DFT-PBEsol predicts that TlTaO3 [Pm-3m] has a shear modulus of 110 GPa and a Young's modulus (Y) of 281 GPa.

DFT-r2SCAN predicts that Ag$_{11}$Sb [C2/m] has a shear modulus of 22 GPa and a Young's modulus (Y) of 61 GPa.

r2SCAN+U predicts that Mg$_{4}$W$_{3}$O$_{12}$(O$_{2}$) [C2/c] has a shear modulus of 53 GPa and a Young's modulus (Y) of 138 GPa.

r2SCAN+rVV10 gives ZnBe2Te3 [P61] a shear modulus of 35 GPa and a Young's modulus (Y) of 88 GPa.

DFT-r2SCAN predicts that Hf$_{2}$VCrC$_{3}$ [Cm] has a shear modulus of 147 GPa and a Young's modulus (Y) of 355 GPa.

r2SCAN+rVV10 predicts that Sr2Mg2Sb2Te [R-3m] has a shear modulus of 28 GPa and a Young's modulus (Y) of 67 GPa.

r2SCAN+rVV10 gives Hf$_{4}$AgHg [P4/mmm] a shear modulus of 55 GPa and a Young's modulus (Y) of 145 GPa.

r2SCAN+rVV10 gives Mg$_{2}$ZnTeO$_{6}$ [Pna2$_{1}$] a shear modulus of 62 GPa and a Young's modulus (Y) of 163 GPa.

DFT-r2SCAN predicts that Ni$_{2}$Pd$_{6}$Au$_{3}$ZnAl$_{6}$ [Cm] has a shear modulus of 45 GPa and a Young's modulus (Y) of 124 GPa.

r2SCAN+rVV10 predicts that magnesium heptaboride [Cmmm] has a shear modulus of 142 GPa and a Young's modulus (Y) of 337 GPa.

r2SCAN+rVV10 gives BaHfTe2 [P63/mmc] a shear modulus of 34 GPa and a Young's modulus (Y) of 86 GPa.

DFT-r2SCAN gives Sc$_{2}$Hf$_{2}$N [P4/mmm] a shear modulus of 50 GPa and a Young's modulus (Y) of 132 GPa.